Relaxed structures from a DFT study of the C vacancy at the Si core of the Frank partial of vacancy type in SiC (P63mc)

They can include metastable forms and reference structures, such as a clean host or a free molecule. Learned potentials proposed many of the starting structures, and made any amorphous part.

The defect in the dipole's cell (C359Si360), relaxed in r2SCAN:
719
Lattice="15.9459 -19.0004 0.0069 16.0182 19.0004 0.1043 0 0 12.3107" pbc="T T T"
Si 19.473 -8.435 0.049
C 21.252 -9 0.052
Si 24.794 -8.06 0.064
C 14.198 -6.484 0.05
C 19.481 -6.548 0.072
Si 15.984 -5.928 0.069
Si 21.235 -5.869 0.075
C 16.033 -4.058 0.105
C 21.25 -4.003 0.095
C 10.711 -3.704 0.068
Si 17.796 -3.437 0.11
Si 12.551 -3.334 0.104
C 8.989 2.861 0.12
Si 21.242 3.998 0.143
C 10.688 5.598 0.117
Si 7.117 5.742 0.067
C 16.011 5.926 0.123
C 21.272 5.858 0.104
Si 12.458 6.366 0.12
Si 17.77 6.569 0.115
C 7.126 7.648 0.065
C 12.469 8.243 0.098
C 17.77 8.46 0.091
Si 10.659 8.669 0.088
Si 15.994 9.069 0.092
C 10.662 10.549 0.067
C 17.875 -1.564 0.15
C 12.694 -1.51 0.187
Si 10.983 -0.871 0.237
Si 16.135 -0.935 0.161
Si 21.352 -0.913 0.15
C 16.126 0.929 0.193
Si 14.391 1.548 0.208
Si 19.528 1.552 0.223
C 14.294 3.407 0.163
C 19.488 3.423 0.155
Si 10.735 3.74 0.155
Si 16.032 4.053 0.153
C 11.045 0.917 0.295
C 21.256 0.916 0.305
Si 9.225 1.022 0.399
Si 6.358 0.232 1.225
C 4.497 -0.356 1.347
C 25.202 0.478 1.333
Si 27.112 0.641 1.282
C 8 -3.314 1.407
C 2.631 -2.903 1.447
Si 4.46 -2.305 1.419
Si 0.821 0.322 1.435
C 16.789 -16.751 1.469
C 18.619 -14.198 1.52
C 13.232 -14.023 1.496
Si 15.032 -13.479 1.512
Si 20.407 -13.519 1.549
C 15.042 -11.563 1.542
C 9.727 -11.082 1.517
Si 13.286 -10.813 1.536
C 7.944 -8.378 1.5
Si 11.515 -8.139 1.538
C 6.166 -5.67 1.476
Si 7.971 -5.219 1.462
Si 24.224 -1.107 1.53
C 6.35 2.284 1.48
C 27.349 2.582 1.535
Si 2.669 2.88 1.47
C 20.401 -11.589 1.575
Si 18.608 -10.995 1.562
C 18.598 -9.096 1.582
C 13.267 -8.923 1.554
C 23.922 -8.758 1.604
Si 16.83 -8.455 1.577
Si 22.117 -8.311 1.597
C 16.845 -6.566 1.604
C 22.116 -6.442 1.611
C 11.521 -6.259 1.556
Si 18.611 -5.937 1.614
Si 13.341 -5.828 1.592
Si 23.864 -5.719 1.601
C 18.647 -4.064 1.643
C 13.4 -3.98 1.639
C 23.84 -3.897 1.597
Si 20.396 -3.406 1.643
Si 9.819 -3.009 1.61
Si 25.496 -2.99 1.588
C 29.148 -3.018 1.596
C 30.95 -0.317 1.561
Si 29.184 3.044 1.568
Si 8.039 3.304 1.633
Si 23.869 3.815 1.571
C 8.028 5.213 1.619
C 23.927 5.66 1.586
Si 25.747 6.026 1.599
Si 9.776 6.09 1.648
Si 20.413 6.513 1.642
C 9.796 7.972 1.63
Si 7.981 8.365 1.608
C 15.125 8.414 1.635
C 20.417 8.394 1.621
Si 23.991 8.734 1.607
Si 13.331 8.928 1.633
Si 18.655 9.076 1.625
C 13.323 10.825 1.612
C 18.643 10.975 1.607
Si 11.513 11.277 1.607
Si 22.202 11.421 1.602
Si 16.86 11.626 1.606
C 11.502 13.186 1.595
C 16.844 13.549 1.587
Si 13.236 14.033 1.598
Si 18.641 14.172 1.578
Si 14.989 16.732 1.561
Si 15.185 -3.417 1.65
C 15.28 -1.553 1.698
C 20.489 -1.545 1.684
Si 13.553 -0.916 1.725
Si 18.731 -0.937 1.694
Si 16.956 1.561 1.733
C 11.68 3.318 1.706
C 16.895 3.437 1.696
C 22.086 3.368 1.684
Si 13.411 3.985 1.697
Si 18.639 4.056 1.69
C 13.372 5.835 1.664
C 18.64 5.931 1.657
Si 15.126 6.53 1.659
C 9.952 -1.179 1.805
C 13.57 0.925 1.757
C 18.691 0.927 1.753
Si 11.83 1.504 1.809
Si 22.154 1.522 1.874
C 8.767 -0.069 2.047
C 7.284 -0.558 2.612
Si 24.465 1.284 2.836
Si 7.182 -2.507 2.901
C 28.062 -0.264 2.93
Si 3.575 0.306 2.922
C 14.036 -16.688 2.993
Si 15.872 -16.095 3.01
C 15.912 -14.17 3.045
Si 12.379 -13.287 3.041
Si 8.847 -7.841 3.039
C 8.834 -5.943 3.018
Si 5.314 -4.945 3.008
C 5.347 -3.001 2.969
C 1.735 -0.326 2.964
C 3.588 2.238 3.001
Si 5.405 2.908 3.028
Si 17.712 -13.554 3.062
C 17.716 -11.636 3.093
C 12.382 -11.375 3.069
Si 15.942 -10.966 3.087
Si 21.264 -10.888 3.123
Si 10.636 -10.558 3.059
C 15.936 -9.071 3.109
C 21.252 -9 3.131
C 10.601 -8.668 3.07
Si 14.179 -8.361 3.101
Si 19.473 -8.435 3.127
Si 24.798 -8.049 3.142
C 14.198 -6.484 3.128
C 24.8 -6.178 3.139
Si 15.984 -5.928 3.147
Si 10.663 -5.567 3.095
Si 26.523 -5.281 3.134
C 10.711 -3.704 3.145
Si 22.991 -3.321 3.136
C 26.494 -3.349 3.122
Si 28.16 -2.346 3.077
C 23.157 -1.425 3.106
Si 29.959 0.357 3.052
C 24.692 3.102 3.086
Si 26.535 3.346 3.1
C 5.382 4.87 3.081
C 26.595 5.264 3.131
Si 7.117 5.742 3.146
Si 23.07 6.339 3.137
C 7.125 7.648 3.144
C 23.075 8.213 3.144
C 10.662 10.551 3.147
C 21.304 10.851 3.143
C 15.979 10.971 3.15
Si 19.539 11.587 3.142
C 14.158 13.464 3.14
C 19.53 13.507 3.122
Si 15.933 14.178 3.125
C 15.91 16.109 3.105
Si 17.733 16.748 3.09
C 19.481 -6.548 3.15
Si 21.236 -5.868 3.153
C 16.033 -4.058 3.183
C 21.253 -4.002 3.173
Si 17.796 -3.438 3.189
Si 12.551 -3.334 3.182
C 17.875 -1.565 3.229
Si 16.135 -0.936 3.24
Si 21.361 -0.914 3.226
C 8.989 2.861 3.199
C 14.294 3.407 3.241
C 19.491 3.423 3.233
Si 10.734 3.741 3.233
Si 21.245 3.995 3.221
Si 16.032 4.054 3.231
C 10.688 5.598 3.196
C 16.01 5.926 3.202
C 21.273 5.856 3.182
Si 12.457 6.367 3.198
Si 17.77 6.569 3.193
C 12.468 8.244 3.176
C 17.769 8.461 3.169
Si 10.659 8.671 3.167
Si 21.32 8.961 3.155
Si 15.993 9.071 3.17
Si 14.179 11.533 3.152
C 12.694 -1.51 3.265
Si 10.983 -0.871 3.314
C 16.125 0.929 3.272
Si 14.39 1.548 3.287
Si 19.537 1.551 3.299
C 11.045 0.917 3.373
C 21.273 0.916 3.378
Si 9.225 1.022 3.477
Si 6.357 0.232 4.304
C 4.497 -0.357 4.427
C 25.254 0.463 4.413
C 16.778 -16.752 4.545
Si 7.971 -5.219 4.539
C 8 -3.314 4.484
C 2.63 -2.902 4.527
Si 4.459 -2.305 4.498
Si 0.785 0.324 4.503
Si 27.177 0.539 4.504
Si 2.662 2.877 4.546
C 18.615 -14.201 4.597
C 13.23 -14.034 4.574
Si 15.029 -13.485 4.589
Si 20.405 -13.52 4.626
C 15.04 -11.567 4.619
C 9.728 -11.088 4.594
Si 18.607 -10.996 4.64
Si 13.285 -10.817 4.613
C 13.266 -8.925 4.632
C 7.945 -8.379 4.577
Si 11.515 -8.14 4.615
C 11.522 -6.259 4.634
C 6.166 -5.67 4.554
C 29.105 -2.931 4.642
Si 24.231 -1.107 4.611
C 30.882 -0.305 4.612
C 6.349 2.284 4.558
C 27.361 2.527 4.62
Si 29.184 3.029 4.645
Si 23.874 3.807 4.65
Si 14.967 16.755 4.634
C 20.4 -11.59 4.652
C 18.598 -9.097 4.659
C 23.924 -8.753 4.68
Si 16.831 -8.455 4.655
Si 22.118 -8.309 4.674
C 16.846 -6.566 4.682
C 22.119 -6.44 4.689
Si 18.612 -5.937 4.692
Si 13.342 -5.828 4.669
Si 23.867 -5.715 4.679
C 18.649 -4.064 4.721
C 13.4 -3.98 4.716
C 23.847 -3.894 4.675
Si 15.185 -3.417 4.728
Si 20.399 -3.405 4.72
Si 9.819 -3.009 4.688
Si 25.502 -2.981 4.668
Si 8.038 3.304 4.711
C 8.028 5.213 4.697
C 23.93 5.654 4.663
C 13.372 5.836 4.742
C 18.639 5.932 4.735
Si 25.75 6.014 4.675
Si 9.776 6.09 4.726
Si 15.125 6.532 4.737
Si 20.412 6.513 4.718
C 9.795 7.974 4.708
Si 7.981 8.368 4.685
C 15.123 8.417 4.713
C 20.416 8.395 4.698
Si 23.992 8.732 4.684
Si 13.328 8.932 4.712
Si 18.654 9.077 4.703
C 13.318 10.83 4.691
C 18.642 10.976 4.685
Si 11.51 11.29 4.682
Si 22.203 11.42 4.679
Si 16.859 11.629 4.684
C 11.496 13.206 4.669
C 16.844 13.552 4.667
Si 13.216 14.081 4.661
Si 18.64 14.173 4.657
C 15.28 -1.554 4.776
C 20.494 -1.544 4.76
Si 13.553 -0.916 4.803
Si 18.734 -0.937 4.771
C 13.57 0.925 4.836
C 18.695 0.927 4.828
Si 16.959 1.561 4.809
C 11.68 3.318 4.784
C 16.895 3.437 4.773
C 22.09 3.364 4.763
Si 13.411 3.985 4.775
Si 18.64 4.056 4.767
C 9.952 -1.179 4.882
Si 11.83 1.504 4.887
Si 22.165 1.517 4.954
C 8.767 -0.069 5.125
C 7.285 -0.558 5.69
Si 24.479 1.276 5.908
C 5.348 -3.002 6.046
Si 7.182 -2.508 5.978
C 1.711 -0.324 6.035
Si 3.563 0.305 5.996
C 14.034 -16.689 6.08
Si 15.868 -16.097 6.09
C 15.91 -14.171 6.124
Si 17.71 -13.556 6.14
Si 12.379 -13.292 6.119
C 12.382 -11.378 6.147
Si 10.636 -10.559 6.135
C 10.601 -8.669 6.147
Si 8.848 -7.842 6.116
C 8.834 -5.944 6.096
Si 5.314 -4.945 6.085
C 28.052 -0.268 6.119
C 3.583 2.237 6.077
Si 5.403 2.907 6.105
C 17.715 -11.637 6.171
Si 15.941 -10.967 6.164
Si 21.263 -10.888 6.2
C 15.936 -9.072 6.186
C 21.252 -8.999 6.208
Si 14.179 -8.362 6.178
Si 19.474 -8.435 6.204
Si 24.798 -8.046 6.22
C 14.198 -6.485 6.205
C 19.483 -6.547 6.228
C 24.801 -6.175 6.217
Si 15.984 -5.928 6.224
Si 21.238 -5.867 6.231
Si 10.663 -5.567 6.172
Si 26.522 -5.273 6.215
C 10.711 -3.704 6.223
Si 22.996 -3.319 6.214
C 26.494 -3.342 6.208
Si 28.155 -2.334 6.182
C 23.161 -1.421 6.187
Si 29.953 0.356 6.154
C 24.695 3.097 6.166
Si 26.539 3.329 6.179
C 5.381 4.869 6.158
C 26.598 5.254 6.207
Si 7.116 5.742 6.223
Si 23.07 6.339 6.212
C 7.125 7.649 6.221
C 23.074 8.213 6.22
C 17.767 8.463 6.246
Si 10.658 8.674 6.244
Si 21.319 8.961 6.232
Si 15.99 9.075 6.247
C 10.662 10.556 6.223
C 21.304 10.851 6.22
C 15.973 10.978 6.226
Si 14.173 11.547 6.223
Si 19.539 11.588 6.219
C 14.144 13.493 6.205
C 19.531 13.507 6.199
Si 15.927 14.187 6.199
C 15.897 16.118 6.179
Si 17.724 16.751 6.165
C 16.033 -4.058 6.261
C 21.256 -4 6.25
Si 17.797 -3.437 6.266
Si 12.551 -3.334 6.26
C 17.876 -1.565 6.306
C 12.694 -1.51 6.343
Si 16.136 -0.936 6.317
Si 21.363 -0.913 6.305
C 16.127 0.929 6.349
C 8.99 2.861 6.276
C 14.295 3.407 6.319
C 19.491 3.423 6.309
Si 10.735 3.741 6.311
Si 21.244 3.996 6.297
Si 16.032 4.054 6.308
C 10.688 5.598 6.273
C 16.01 5.927 6.279
C 21.273 5.857 6.258
Si 12.457 6.368 6.276
Si 17.769 6.571 6.27
C 12.466 8.245 6.254
Si 10.983 -0.871 6.392
Si 14.391 1.548 6.364
Si 19.539 1.552 6.375
C 11.045 0.917 6.451
C 21.275 0.918 6.454
Si 9.225 1.022 6.555
Si 6.357 0.231 7.378
C 4.494 -0.357 7.499
C 25.252 0.466 7.508
C 16.777 -16.752 7.625
C 6.166 -5.67 7.631
Si 7.971 -5.219 7.617
C 8 -3.314 7.562
C 2.628 -2.902 7.6
Si 4.457 -2.305 7.573
Si 0.781 0.325 7.585
C 6.349 2.284 7.634
Si 2.661 2.877 7.625
C 18.615 -14.201 7.675
C 13.229 -14.032 7.655
Si 15.029 -13.485 7.668
Si 20.404 -13.52 7.703
C 15.04 -11.566 7.697
C 20.4 -11.59 7.73
C 9.728 -11.085 7.668
Si 18.607 -10.996 7.717
Si 13.285 -10.816 7.69
C 18.598 -9.097 7.736
C 13.266 -8.924 7.709
Si 16.831 -8.455 7.732
C 7.945 -8.378 7.654
Si 11.515 -8.14 7.692
C 11.522 -6.259 7.711
Si 13.341 -5.828 7.746
C 29.101 -2.926 7.737
Si 24.23 -1.105 7.698
C 30.876 -0.303 7.707
Si 27.171 0.545 7.668
C 27.359 2.532 7.716
Si 29.183 3.03 7.73
Si 23.87 3.813 7.723
C 23.928 5.659 7.737
Si 25.749 6.02 7.748
C 11.495 13.208 7.748
C 16.843 13.553 7.739
Si 13.214 14.084 7.743
Si 18.639 14.173 7.732
Si 14.964 16.757 7.718
C 23.924 -8.753 7.757
Si 22.118 -8.309 7.752
C 16.846 -6.566 7.759
C 22.119 -6.44 7.766
Si 18.612 -5.937 7.769
Si 23.867 -5.715 7.757
C 18.649 -4.064 7.798
C 13.4 -3.98 7.794
C 23.848 -3.895 7.755
Si 15.185 -3.417 7.805
Si 20.4 -3.405 7.798
Si 9.819 -3.009 7.765
Si 25.501 -2.98 7.753
C 20.495 -1.543 7.838
Si 18.735 -0.937 7.849
Si 8.038 3.304 7.788
C 22.086 3.37 7.839
Si 18.64 4.056 7.844
C 8.028 5.213 7.774
C 13.372 5.836 7.819
C 18.64 5.932 7.811
Si 9.776 6.09 7.803
Si 15.125 6.532 7.814
Si 20.412 6.513 7.795
C 9.795 7.974 7.784
Si 7.981 8.368 7.762
C 15.123 8.417 7.79
C 20.416 8.395 7.775
Si 23.992 8.733 7.76
Si 13.328 8.932 7.787
Si 18.654 9.078 7.78
C 13.318 10.831 7.763
C 18.642 10.976 7.762
Si 11.51 11.29 7.759
Si 22.202 11.421 7.756
Si 16.858 11.63 7.76
C 15.28 -1.554 7.853
Si 13.553 -0.916 7.88
C 13.57 0.925 7.912
C 18.698 0.928 7.906
Si 16.96 1.561 7.887
C 11.681 3.318 7.862
C 16.896 3.437 7.85
Si 13.411 3.985 7.852
C 9.952 -1.179 7.96
Si 11.83 1.504 7.964
Si 22.162 1.523 8.027
C 8.766 -0.069 8.202
C 7.283 -0.557 8.767
Si 24.449 1.297 8.969
C 5.347 -3.001 9.123
Si 7.182 -2.507 9.055
C 1.727 -0.325 9.106
Si 3.571 0.305 9.07
C 14.035 -16.685 9.166
Si 15.871 -16.095 9.171
C 15.911 -14.169 9.203
Si 17.712 -13.554 9.218
Si 12.378 -13.284 9.196
C 17.716 -11.635 9.249
C 12.383 -11.372 9.225
Si 15.943 -10.965 9.241
Si 10.635 -10.557 9.211
C 10.601 -8.667 9.224
Si 8.847 -7.841 9.194
C 8.834 -5.943 9.173
Si 10.663 -5.567 9.25
Si 5.313 -4.945 9.162
C 3.587 2.237 9.153
Si 5.405 2.907 9.182
C 24.69 3.113 9.239
Si 26.531 3.364 9.249
C 5.382 4.869 9.235
Si 17.73 16.748 9.24
Si 21.264 -10.888 9.277
C 15.936 -9.07 9.263
C 21.252 -8.999 9.285
Si 14.179 -8.361 9.255
Si 19.473 -8.435 9.281
Si 24.798 -8.049 9.298
C 14.198 -6.484 9.283
C 19.482 -6.548 9.305
C 24.8 -6.177 9.296
Si 15.984 -5.928 9.301
Si 21.236 -5.868 9.308
Si 26.522 -5.279 9.296
C 16.033 -4.058 9.338
C 21.254 -4.002 9.328
C 10.711 -3.704 9.301
Si 17.797 -3.437 9.343
Si 12.551 -3.334 9.337
Si 22.992 -3.321 9.293
C 26.491 -3.347 9.295
Si 28.152 -2.339 9.293
C 23.157 -1.429 9.267
C 28.045 -0.253 9.314
Si 29.948 0.361 9.262
C 26.594 5.277 9.28
C 10.688 5.598 9.35
Si 7.117 5.742 9.299
C 21.272 5.859 9.335
Si 23.069 6.341 9.288
Si 17.77 6.57 9.347
C 7.125 7.648 9.298
C 12.467 8.244 9.33
C 23.074 8.214 9.297
C 17.769 8.461 9.323
Si 10.658 8.671 9.32
Si 21.319 8.962 9.309
Si 15.993 9.071 9.324
C 10.662 10.551 9.298
C 21.304 10.851 9.298
C 15.977 10.973 9.303
Si 14.178 11.535 9.295
Si 19.538 11.588 9.296
C 14.155 13.47 9.271
C 19.53 13.507 9.275
Si 15.931 14.18 9.274
C 15.905 16.112 9.253
C 17.875 -1.565 9.382
C 12.694 -1.51 9.42
Si 16.135 -0.936 9.394
Si 21.363 -0.913 9.384
C 16.126 0.929 9.425
Si 14.391 1.548 9.441
C 8.989 2.861 9.353
C 14.295 3.407 9.396
C 19.49 3.423 9.387
Si 10.735 3.741 9.388
Si 21.243 3.998 9.374
Si 16.032 4.054 9.386
C 16.011 5.926 9.356
Si 12.457 6.367 9.353
Si 10.983 -0.871 9.469
C 11.045 0.917 9.528
C 21.28 0.919 9.535
Si 19.541 1.552 9.454
Si 9.225 1.022 9.632
Si 6.358 0.232 10.456
C 8 -3.314 10.639
C 4.496 -0.356 10.577
C 25.171 0.507 10.57
C 16.788 -16.751 10.701
C 13.232 -14.021 10.733
Si 15.033 -13.478 10.745
C 9.727 -11.079 10.747
C 7.944 -8.377 10.732
C 6.166 -5.67 10.709
Si 7.971 -5.219 10.694
C 2.63 -2.903 10.677
Si 4.459 -2.305 10.651
Si 0.813 0.323 10.656
C 6.35 2.284 10.712
Si 2.669 2.88 10.701
C 18.618 -14.199 10.752
Si 20.407 -13.519 10.78
C 15.042 -11.562 10.775
C 20.401 -11.59 10.807
Si 18.608 -10.995 10.794
Si 13.287 -10.812 10.768
C 18.598 -9.096 10.814
C 13.267 -8.922 10.786
C 23.922 -8.758 10.833
Si 16.83 -8.454 10.809
Si 22.118 -8.31 10.829
Si 11.515 -8.139 10.77
C 16.845 -6.566 10.837
C 22.117 -6.442 10.844
C 11.521 -6.259 10.789
Si 18.611 -5.937 10.847
Si 13.341 -5.828 10.824
Si 23.865 -5.718 10.836
C 23.843 -3.896 10.834
Si 9.819 -3.009 10.843
Si 25.498 -2.985 10.837
C 29.136 -3.001 10.793
Si 24.223 -1.099 10.777
C 30.928 -0.315 10.769
Si 27.058 0.678 10.824
C 27.345 2.608 10.781
Si 29.183 3.047 10.805
Si 23.868 3.818 10.801
C 23.926 5.663 10.815
Si 25.746 6.029 10.825
Si 7.98 8.365 10.838
Si 23.991 8.735 10.838
C 13.323 10.825 10.841
C 18.643 10.975 10.839
Si 11.513 11.277 10.834
Si 22.202 11.421 10.834
Si 16.859 11.626 10.837
C 11.5 13.187 10.822
C 16.844 13.549 10.816
Si 13.231 14.04 10.809
Si 18.64 14.172 10.809
Si 14.981 16.737 10.795
C 18.647 -4.064 10.875
C 13.4 -3.98 10.871
Si 15.185 -3.417 10.883
Si 20.397 -3.405 10.875
C 15.28 -1.553 10.931
C 20.49 -1.544 10.914
Si 18.732 -0.937 10.925
Si 8.039 3.304 10.866
C 11.68 3.318 10.939
C 16.895 3.437 10.928
C 22.084 3.371 10.918
Si 13.411 3.985 10.93
Si 18.639 4.056 10.922
C 8.028 5.213 10.852
C 13.372 5.835 10.896
C 18.64 5.932 10.889
Si 9.776 6.09 10.88
Si 15.126 6.53 10.891
Si 20.412 6.513 10.873
C 9.796 7.972 10.862
C 15.125 8.415 10.868
C 20.417 8.395 10.853
Si 13.33 8.928 10.865
Si 18.655 9.077 10.858
C 9.952 -1.179 11.038
Si 13.553 -0.916 10.957
C 13.57 0.925 10.99
C 18.694 0.928 10.981
Si 11.83 1.504 11.042
Si 16.958 1.561 10.963
Si 22.146 1.527 11.123
C 8.767 -0.069 11.28
C 7.284 -0.558 11.845
Si 7.182 -2.507 12.133
Si 24.411 1.307 12.073
C 14.061 -16.659 12.236
Si 15.892 -16.08 12.246
Si 5.313 -4.945 12.241
C 5.347 -3.001 12.201
C 1.733 -0.326 12.189
Si 3.575 0.305 12.151
C 3.589 2.238 12.232
C 15.92 -14.159 12.279
Si 17.718 -13.549 12.295
Si 12.38 -13.278 12.275
C 17.719 -11.632 12.326
C 12.383 -11.368 12.302
Si 15.944 -10.964 12.32
Si 10.635 -10.556 12.291
C 15.936 -9.07 12.341
C 10.601 -8.667 12.302
Si 14.179 -8.36 12.333
Si 8.847 -7.841 12.272
C 8.834 -5.943 12.251
Si 10.663 -5.567 12.328
C 23.145 -1.425 12.342
Si 30.116 0.395 12.331
Si 5.406 2.908 12.26
C 24.689 3.12 12.319
Si 26.525 3.391 12.33
C 5.383 4.87 12.313
C 15.913 16.105 12.333
Si 17.735 16.747 12.32
Si 21.264 -10.888 12.355
C 24.791 -6.196 12.373
Si 26.511 -5.326 12.371
C 26.474 -3.427 12.366
Si 22.986 -3.32 12.369
Si 28.184 -2.575 12.359
C 26.592 5.29 12.363
Si 23.07 6.341 12.369
C 23.075 8.214 12.377
Si 21.32 8.962 12.388
C 21.304 10.851 12.376
C 15.979 10.97 12.381
Si 14.18 11.53 12.377
Si 19.538 11.587 12.375
C 14.157 13.464 12.359
C 19.529 13.507 12.353
Si 15.934 14.174 12.354
